Relaxed structures from a DFT study of interstitial La at the 90° Shockley partial in Si (Fd-3m)

They can include metastable forms and reference structures, such as a clean host or a free molecule. Learned potentials proposed many of the starting structures, and made any amorphous part.

The defect in the dipole's cell (LaSi576, charge +2, net moment 1 μB), relaxed in r2SCAN:
577
Lattice="18.8433 -18.9121 -0.0004 21.0148 18.9121 -0.0003 0 0 15.3992" pbc="T T T"
Si 16.479 -12.974 0.04
Si 23.089 -12.994 0.043
Si 18.691 -12.194 0.036
Si 25.262 -12.162 0.036
Si 11.946 -9.819 0.03
Si 9.706 -5.783 0.046
Si 30.747 5.886 0.028
Si 32.993 6.702 0.039
Si 26.256 9.062 0.003
Si 28.494 9.866 0.031
Si 15.171 12.172 0.027
Si 21.756 12.212 0.036
Si 17.349 12.994 0.034
Si 23.971 12.999 0.047
Si 21.022 -16.153 0.098
Si 16.614 -15.333 0.075
Si 7.475 -6.648 0.051
Si 9.694 -3.368 0.067
Si 31.787 -2.882 0.104
Si 5.071 -2.748 0.107
Si 35.429 2.768 0.062
Si 8.65 2.897 0.128
Si 4.353 3.567 0.1
Si 17.262 15.344 0.076
Si 23.876 15.359 0.089
Si 19.435 16.159 0.09
Si 37.994 -0.393 0.169
Si 2.492 0.403 0.188
Si 35.753 0.414 0.194
Si 4.747 -0.393 0.259
Si 31.405 -0.596 0.377
Si 9.091 0.619 0.532
Si 11.358 0.629 1.424
Si 28.67 -0.93 1.556
Si 15.732 -0.394 1.69
Si 24.612 0.398 1.706
Si 26.314 -3.686 1.816
Si 13.144 -3.469 1.823
Si 19.883 -3.541 1.828
Si 28.549 -3.172 1.818
Si 15.442 -2.739 1.819
Si 22.116 -2.743 1.821
Si 22.361 -0.391 1.757
Si 17.991 0.397 1.754
Si 18.275 2.746 1.815
Si 24.932 2.739 1.827
Si 11.776 2.91 1.783
Si 27.227 3.496 1.832
Si 13.989 3.597 1.801
Si 20.509 3.553 1.829
Si 14.054 5.934 1.841
Si 21.933 -9.863 1.919
Si 15.315 -9.805 1.928
Si 28.521 -9.799 1.865
Si 24.126 -9.073 1.909
Si 17.544 -9.039 1.917
Si 30.74 -6.792 1.86
Si 17.559 -6.68 1.875
Si 24.117 -6.742 1.87
Si 26.317 -6.004 1.85
Si 19.789 -5.898 1.868
Si 13.085 -5.849 1.879
La 29.85 1.417 1.906
Si 20.625 5.911 1.867
Si 27.341 5.878 1.888
Si 16.257 6.707 1.864
Si 22.857 6.704 1.878
Si 9.689 6.797 1.86
Si 16.281 9.052 1.903
Si 22.896 9.067 1.917
Si 11.906 9.804 1.864
Si 18.478 9.854 1.915
Si 25.127 9.851 1.93
Si 17.719 -16.144 2.019
Si 19.912 -15.351 2.016
Si 19.791 -12.999 1.97
Si 13.144 -12.944 1.979
Si 15.368 -12.167 1.965
Si 21.987 -12.211 1.963
Si 10.82 -9.015 1.958
Si 10.828 -6.612 1.96
Si 32.917 -5.977 1.957
Si 6.319 -5.883 1.982
Si 32.865 -3.642 2.015
Si 6.247 -3.512 2.019
Si 35.011 -2.786 2.013
Si 8.467 -2.648 2.028
Si 5.446 2.767 2.036
Si 34.412 3.62 2.019
Si 7.573 3.66 2.04
Si 7.512 5.991 1.968
Si 29.6 6.647 1.957
Si 29.612 9.051 1.958
Si 18.445 12.207 1.957
Si 25.108 12.222 1.966
Si 20.643 13.002 1.967
Si 20.543 15.357 2.011
Si 22.739 16.151 2.022
Si 1.427 -0.401 2.108
Si 34.731 -0.433 2.142
Si 39.037 0.41 2.1
Si 32.233 2.841 2.051
Si 5.812 0.421 2.208
Si 32.508 0.339 2.282
Si 8.09 -0.311 2.392
Si 12.369 -0.303 3.418
Si 27.715 0.204 3.587
Si 14.66 0.407 3.591
Si 25.357 -2.803 3.747
Si 12.022 -2.644 3.74
Si 25.503 -0.454 3.674
Si 19.057 -0.4 3.689
Si 21.307 0.409 3.698
Si 14.993 2.75 3.718
Si 17.213 3.542 3.743
Si 10.776 3.758 3.733
Si 18.639 -9.841 3.85
Si 25.223 -9.834 3.84
Si 20.851 -9.058 3.841
Si 27.421 -9.062 3.796
Si 14.197 -6.658 3.809
Si 20.862 -6.704 3.802
Si 27.415 -6.745 3.781
Si 29.645 -6.091 3.788
Si 16.451 -5.898 3.797
Si 23.072 -5.916 3.794
Si 29.657 -3.792 3.779
Si 23.144 -3.566 3.76
Si 16.541 -3.537 3.751
Si 18.8 -2.751 3.751
Si 21.588 2.758 3.752
Si 23.847 3.555 3.761
Si 17.321 5.899 3.784
Si 23.962 5.916 3.8
Si 10.782 6.063 3.772
Si 13.001 6.739 3.77
Si 19.535 6.701 3.796
Si 26.215 6.686 3.815
Si 13.004 9.058 3.791
Si 19.57 9.059 3.835
Si 15.197 9.84 3.832
Si 21.785 9.853 3.847
Si 16.475 -12.979 3.901
Si 23.088 -12.996 3.895
Si 18.688 -12.199 3.892
Si 25.26 -12.165 3.888
Si 11.939 -9.829 3.883
Si 14.179 -9.036 3.851
Si 7.476 -6.648 3.901
Si 9.706 -5.783 3.897
Si 9.695 -3.369 3.917
Si 31.765 -2.854 3.927
Si 28.202 2.661 3.876
Si 30.73 5.854 3.902
Si 32.978 6.687 3.905
Si 26.254 9.067 3.851
Si 28.494 9.866 3.884
Si 15.168 12.176 3.878
Si 21.756 12.212 3.887
Si 17.345 12.999 3.887
Si 23.971 12.999 3.897
Si 17.253 15.351 3.943
Si 23.876 15.358 3.94
Si 19.43 16.159 3.944
Si 21.021 -16.154 3.951
Si 16.615 -15.337 3.952
Si 5.071 -2.748 3.957
Si 37.967 -0.397 4.029
Si 2.493 0.402 4.04
Si 35.432 2.764 3.988
Si 8.652 2.897 3.977
Si 30.793 3.46 3.98
Si 4.352 3.565 3.951
Si 4.748 -0.393 4.109
Si 35.71 0.403 4.089
Si 31.304 -0.561 4.278
Si 9.093 0.619 4.382
Si 29.018 -0.623 5.293
Si 11.359 0.63 5.274
Si 15.732 -0.395 5.542
Si 22.326 -0.394 5.645
Si 17.989 0.397 5.609
Si 24.557 0.405 5.627
Si 11.777 2.911 5.633
Si 28.522 -9.804 5.718
Si 30.742 -6.807 5.721
Si 17.55 -6.692 5.729
Si 24.156 -6.701 5.722
Si 19.78 -5.906 5.723
Si 26.364 -5.937 5.701
Si 13.084 -5.849 5.73
Si 26.417 -3.598 5.67
Si 13.143 -3.47 5.674
Si 19.873 -3.548 5.686
Si 28.639 -2.915 5.655
Si 15.441 -2.74 5.67
Si 22.102 -2.748 5.684
Si 18.274 2.746 5.666
Si 24.903 2.748 5.699
Si 13.989 3.597 5.651
Si 20.508 3.553 5.682
Si 14.054 5.935 5.691
Si 20.625 5.911 5.718
Si 27.326 5.905 5.747
Si 16.257 6.708 5.713
Si 22.857 6.705 5.73
Si 9.69 6.793 5.71
Si 11.908 9.793 5.719
Si 13.108 -13.002 5.836
Si 19.799 -12.992 5.823
Si 15.335 -12.2 5.819
Si 21.995 -12.199 5.815
Si 15.299 -9.831 5.781
Si 21.949 -9.846 5.77
Si 17.529 -9.053 5.77
Si 10.818 -9.016 5.81
Si 24.144 -9.044 5.761
Si 10.827 -6.613 5.81
Si 32.908 -5.964 5.799
Si 6.319 -5.884 5.831
Si 27.183 3.534 5.79
Si 7.512 5.988 5.819
Si 29.594 6.649 5.824
Si 16.28 9.052 5.752
Si 22.896 9.067 5.768
Si 29.61 9.051 5.811
Si 18.477 9.855 5.764
Si 25.128 9.851 5.782
Si 18.443 12.209 5.807
Si 25.108 12.221 5.816
Si 20.641 13.002 5.817
Si 17.73 -16.14 5.883
Si 19.921 -15.346 5.873
Si 32.842 -3.623 5.856
Si 6.248 -3.512 5.869
Si 34.984 -2.759 5.868
Si 8.467 -2.648 5.878
Si 31.999 2.67 5.904
Si 5.448 2.766 5.886
Si 34.218 3.541 5.874
Si 7.575 3.659 5.89
Si 20.541 15.357 5.864
Si 22.738 16.15 5.871
Si 1.423 -0.403 5.956
Si 34.61 -0.413 6.021
Si 39.031 0.411 5.951
Si 5.815 0.421 6.057
Si 8.092 -0.311 6.241
Si 32.317 0.319 6.183
Si 12.369 -0.303 7.269
Si 28.022 0.317 7.296
Si 14.659 0.407 7.442
Si 25.726 -0.404 7.467
Si 27.424 -9.055 7.644
Si 20.878 -6.692 7.65
Si 27.423 -6.736 7.629
Si 29.642 -6.061 7.626
Si 16.446 -5.901 7.648
Si 23.092 -5.892 7.642
Si 29.652 -3.756 7.6
Si 16.537 -3.539 7.604
Si 23.187 -3.537 7.603
Si 18.794 -2.753 7.607
Si 25.409 -2.747 7.584
Si 12.021 -2.644 7.59
Si 19.042 -0.4 7.552
Si 21.284 0.411 7.572
Si 14.992 2.75 7.568
Si 28.399 2.652 7.618
Si 21.576 2.76 7.613
Si 17.212 3.543 7.594
Si 23.832 3.557 7.63
Si 10.777 3.757 7.583
Si 17.32 5.899 7.633
Si 10.783 6.062 7.624
Si 13.002 6.736 7.623
Si 19.534 6.702 7.646
Si 13.006 9.055 7.645
Si 16.469 -12.984 7.748
Si 23.092 -12.993 7.745
Si 18.684 -12.199 7.74
Si 25.263 -12.16 7.737
Si 11.933 -9.84 7.733
Si 18.642 -9.84 7.698
Si 25.228 -9.828 7.689
Si 14.172 -9.043 7.7
Si 20.856 -9.049 7.689
Si 14.194 -6.663 7.659
Si 9.705 -5.783 7.747
Si 30.726 5.809 7.75
Si 23.959 5.919 7.655
Si 26.212 6.696 7.68
Si 19.57 9.06 7.684
Si 26.252 9.073 7.708
Si 15.196 9.845 7.678
Si 21.784 9.852 7.697
Si 28.492 9.867 7.736
Si 15.164 12.182 7.72
Si 21.756 12.212 7.736
Si 17.342 13.004 7.735
Si 23.97 12.999 7.746
Si 21.03 -16.152 7.802
Si 16.578 -15.343 7.789
Si 7.475 -6.648 7.752
Si 9.695 -3.369 7.767
Si 31.775 -2.88 7.81
Si 5.071 -2.748 7.806
Si 35.383 2.761 7.807
Si 8.652 2.896 7.827
Si 30.732 3.395 7.772
Si 4.359 3.568 7.801
Si 32.957 6.674 7.751
Si 17.243 15.356 7.786
Si 23.876 15.358 7.788
Si 19.421 16.162 7.791
Si 37.949 -0.394 7.873
Si 2.498 0.403 7.883
Si 35.687 0.402 7.924
Si 4.75 -0.393 7.956
Si 31.324 -0.603 8.199
Si 9.093 0.619 8.232
Si 29.064 -0.619 9.138
Si 11.358 0.629 9.124
Si 15.724 -0.395 9.396
Si 24.664 0.402 9.418
Si 26.368 -5.927 9.547
Si 26.428 -3.589 9.512
Si 13.14 -3.471 9.524
Si 19.889 -3.542 9.531
Si 28.643 -2.901 9.493
Si 15.437 -2.74 9.521
Si 22.125 -2.738 9.524
Si 22.399 -0.389 9.467
Si 17.979 0.399 9.466
Si 18.267 2.747 9.519
Si 24.963 2.747 9.529
Si 11.777 2.91 9.483
Si 27.266 3.487 9.539
Si 13.989 3.596 9.501
Si 20.498 3.556 9.536
Si 14.055 5.932 9.542
Si 15.3 -9.832 9.628
Si 21.951 -9.843 9.618
Si 28.523 -9.799 9.566
Si 17.531 -9.051 9.617
Si 24.146 -9.039 9.608
Si 30.74 -6.788 9.561
Si 17.556 -6.689 9.576
Si 24.162 -6.696 9.569
Si 13.082 -5.85 9.579
Si 19.788 -5.9 9.569
Si 20.622 5.914 9.57
Si 27.341 5.869 9.586
Si 16.256 6.71 9.561
Si 22.854 6.707 9.583
Si 9.691 6.797 9.56
Si 16.28 9.055 9.598
Si 22.895 9.069 9.619
Si 11.906 9.807 9.565
Si 18.477 9.855 9.612
Si 25.124 9.857 9.634
Si 17.721 -16.14 9.715
Si 19.914 -15.345 9.713
Si 13.105 -13.008 9.677
Si 19.799 -12.991 9.669
Si 15.331 -12.202 9.664
Si 21.995 -12.197 9.662
Si 10.816 -9.018 9.657
Si 10.826 -6.615 9.66
Si 32.917 -5.977 9.656
Si 6.318 -5.881 9.681
Si 32.861 -3.645 9.721
Si 6.247 -3.511 9.718
Si 34.992 -2.758 9.722
Si 8.467 -2.648 9.727
Si 31.974 2.663 9.719
Si 5.452 2.767 9.736
Si 34.196 3.533 9.711
Si 7.577 3.661 9.74
Si 7.514 5.991 9.668
Si 29.598 6.64 9.659
Si 29.612 9.044 9.658
Si 18.443 12.209 9.652
Si 25.106 12.225 9.668
Si 20.641 13.003 9.664
Si 20.539 15.358 9.707
Si 22.737 16.15 9.718
Si 1.428 -0.401 9.796
Si 39.041 0.413 9.781
Si 34.632 -0.41 9.877
Si 5.814 0.421 9.906
Si 8.091 -0.311 10.091
Si 32.348 0.323 10.056
Si 12.364 -0.303 11.12
Si 28.053 0.303 11.149
Si 25.752 -0.402 11.314
Si 14.653 0.408 11.294
Si 29.654 -3.745 11.44
Si 16.542 -3.537 11.45
Si 18.802 -2.75 11.449
Si 25.418 -2.743 11.428
Si 12.019 -2.644 11.44
Si 19.068 -0.4 11.388
Si 21.324 0.408 11.394
Si 28.415 2.646 11.435
Si 14.989 2.75 11.42
Si 21.591 2.758 11.45
Si 17.207 3.546 11.446
Si 23.851 3.55 11.45
Si 10.776 3.757 11.433
Si 18.645 -9.836 11.545
Si 25.229 -9.825 11.537
Si 27.425 -9.05 11.492
Si 14.174 -9.041 11.547
Si 20.859 -9.046 11.537
Si 14.196 -6.661 11.507
Si 20.882 -6.689 11.497
Si 27.426 -6.73 11.474
Si 29.644 -6.052 11.473
Si 16.45 -5.899 11.494
Si 23.097 -5.888 11.488
Si 23.195 -3.532 11.45
Si 17.318 5.903 11.483
Si 23.966 5.913 11.5
Si 10.782 6.061 11.472
Si 13.001 6.738 11.47
Si 19.533 6.704 11.497
Si 26.219 6.687 11.508
Si 13.005 9.057 11.488
Si 19.569 9.061 11.534
Si 15.199 9.837 11.53
Si 21.783 9.854 11.547
Si 21.026 -16.151 11.644
Si 16.588 -15.338 11.628
Si 16.475 -12.98 11.591
Si 23.092 -12.991 11.593
Si 18.688 -12.195 11.586
Si 25.263 -12.158 11.586
Si 11.936 -9.838 11.579
Si 7.474 -6.646 11.599
Si 9.705 -5.782 11.596
Si 9.694 -3.368 11.617
Si 35.397 2.766 11.632
Si 30.744 3.396 11.603
Si 4.356 3.569 11.648
Si 30.731 5.81 11.588
Si 32.962 6.678 11.593
Si 26.254 9.067 11.551
Si 28.492 9.87 11.577
Si 15.172 12.171 11.574
Si 21.755 12.213 11.585
Si 17.346 12.999 11.583
Si 23.97 13 11.598
Si 17.252 15.349 11.632
Si 23.876 15.359 11.637
Si 19.429 16.16 11.64
Si 31.783 -2.881 11.66
Si 5.071 -2.748 11.655
Si 37.987 -0.392 11.71
Si 2.495 0.404 11.73
Si 35.747 0.413 11.747
Si 8.652 2.896 11.677
Si 4.748 -0.393 11.805
Si 31.364 -0.599 12.064
Si 9.09 0.619 12.083
Si 29.092 -0.624 13.004
Si 11.355 0.629 12.976
Si 15.731 -0.394 13.238
Si 28.643 -2.903 13.341
Si 22.396 -0.392 13.313
Si 17.989 0.399 13.302
Si 24.662 0.392 13.259
Si 11.775 2.91 13.334
Si 27.223 3.509 13.306
Si 28.522 -9.802 13.413
Si 30.742 -6.797 13.402
Si 17.557 -6.686 13.424
Si 24.161 -6.696 13.417
Si 19.788 -5.9 13.416
Si 26.367 -5.929 13.395
Si 13.085 -5.847 13.426
Si 26.427 -3.59 13.359
Si 13.143 -3.469 13.372
Si 19.887 -3.542 13.377
Si 15.441 -2.739 13.368
Si 22.121 -2.74 13.368
Si 18.274 2.747 13.364
Si 24.937 2.74 13.372
Si 13.987 3.598 13.352
Si 20.509 3.554 13.377
Si 14.053 5.935 13.392
Si 20.625 5.912 13.417
Si 27.339 5.887 13.431
Si 16.256 6.708 13.414
Si 22.858 6.704 13.427
Si 9.689 6.795 13.408
Si 11.907 9.8 13.411
Si 13.12 -12.994 13.517
Si 19.801 -12.989 13.516
Si 15.344 -12.193 13.509
Si 21.997 -12.196 13.511
Si 15.305 -9.825 13.475
Si 21.951 -9.843 13.466
Si 10.82 -9.013 13.504
Si 17.535 -9.047 13.464
Si 24.147 -9.039 13.457
Si 10.828 -6.611 13.508
Si 32.92 -5.983 13.505
Si 6.318 -5.883 13.531
Si 32.03 2.666 13.524
Si 34.234 3.551 13.542
Si 7.512 5.989 13.516
Si 29.599 6.658 13.487
Si 16.28 9.052 13.452
Si 22.896 9.066 13.467
Si 29.611 9.058 13.502
Si 25.128 9.849 13.481
Si 18.477 9.854 13.463
Si 18.446 12.206 13.502
Si 25.107 12.22 13.517
Si 20.643 13.002 13.515
Si 17.73 -16.138 13.555
Si 19.921 -15.344 13.56
Si 32.864 -3.652 13.567
Si 6.246 -3.512 13.568
Si 35.002 -2.765 13.566
Si 8.466 -2.648 13.578
Si 1.433 -0.4 13.65
Si 39.047 0.415 13.634
Si 5.447 2.766 13.584
Si 7.574 3.659 13.589
Si 20.545 15.357 13.557
Si 22.741 16.152 13.569
Si 34.711 -0.409 13.684
Si 5.81 0.42 13.756
Si 8.088 -0.312 13.941
Si 32.468 0.338 13.866
Si 12.369 -0.303 14.968
Si 28.024 0.27 14.984
Si 14.66 0.407 15.14
Si 19.058 -0.399 15.232
Si 25.719 -0.412 15.177
Si 21.307 0.409 15.233
Si 28.34 2.712 15.205
Si 27.424 -9.056 15.34
Si 20.875 -6.692 15.345
Si 27.419 -6.737 15.323
Si 29.646 -6.07 15.317
Si 16.453 -5.895 15.344
Si 23.088 -5.898 15.337
Si 29.658 -3.764 15.273
Si 16.543 -3.534 15.299
Si 23.178 -3.541 15.298
Si 25.401 -2.761 15.274
Si 18.801 -2.75 15.297
Si 12.021 -2.644 15.29
Si 14.993 2.75 15.268
Si 21.589 2.758 15.299
Si 17.213 3.543 15.293
Si 23.849 3.552 15.302
Si 10.774 3.758 15.284
Si 17.321 5.899 15.333
Si 23.964 5.914 15.349
Si 10.781 6.063 15.322
Si 13 6.739 15.321
Si 19.535 6.702 15.345
Si 13.004 9.059 15.34
Si 18.644 -9.835 15.395
Si 25.225 -9.83 15.386
Si 14.185 -9.03 15.396
Si 20.857 -9.05 15.386
Si 14.2 -6.653 15.356
Si 30.847 3.51 15.385
Si 26.219 6.68 15.363
Si 19.57 9.06 15.384
Si 15.199 9.838 15.382
Si 21.785 9.852 15.396
